Computed values

1. SrYRh2 in #123: r²SCAN interband ε2 at 3 eV 8.8, interband ε2 at 5 eV 8.3